With r2SCAN+rVV10//rev-vdW-DF2, we obtain for C5H6(a) → C5H5(a) + H(a) on TiN(100) (N/Ti-terminated) (remark: the same calculation in rev-vdW-DF2 missed its lab check) a barrier height from the adsorbed reactant to the transition state of 0.58 eV and an E$_{TS}$ − E(gas-phase reactant) of -0.25 eV.
With optB88-vdW//r2SCAN+rVV10, we obtain for the reaction O-H* + AlCl3 → O-AlCl2* + HCl at a full inhibitor layer of (dimethylamino)trimethylsilane (bound by SiMe3(NMe2) + H* → SiC3H9* + C2H7N; 0.7 per nm²) on methyl-functionalized amorphous SiO$_2$ (model of SiOCH) with 2.8 Si-CH$_3$/nm² and 1.4 OH/nm² (1.45 nm² periodic slab model) (remark: not checked against measurements; from a constrained structure, not a true saddle; one patch of a glass that a learned potential made; the slab may have a lower form) a transition-state energy relative to the separated reactants of 0.56 eV, a ΔE‡ (from the adsorbed state) of 1.77 eV and an increase in TS energy caused by the inhibitor, relative to the uninhibited surface, each at its best site of 1.29 eV.
With r²SCAN, we obtain for Cu on Sc's site in L12 Al3Sc (Pm-3m) (remark: not checked against measurements) an Ω$_{rel}$ of -4.1 Å3, a minimum dE_f/dε over defect orientations for biaxial tensile strain in the (001) plane of 32 meV/%, a maximum dE_f/dε over defect orientations for biaxial tensile strain in the (001) plane of 52 meV/%, a minimum ∂E$_{form}$/∂ε over orientations, uniaxial tension along [100] with lateral relaxation of 5 meV/% and a maximum ∂E$_{form}$/∂ε over orientations, uniaxial tension along [100] with lateral relaxation of 21 meV/%.
Calculations on the reaction Co* + 2 Cl* + 2 C2H6(g) → Co vacancy + Co(C2H5)2(g) + 2 HCl(g) at a top Co atom (originally bonded to 5 Cl) on (10$\bar{1}$4) facet of CoCl$_2$ (in-plane supercell area: 1.49 nm2) with rev-vdW-DF2//r2SCAN+rVV10 (remark: r2SCAN+rVV10 missed its lab check on which materials etch; another spin state is close in energy) yield a ΔE$_{rxn}$ per atom removed (overall reaction) of 5.34 eV.